DFT results

Calculations on the F_C-Si_C complex in 4H-silicon carbide (4H, q = 0, C1 defect symmetry) with r2SCAN meta-GGA yield a F–Si bond length at the defect of 1.628 Å and a net integrated spin magnetization of 1 μ_B.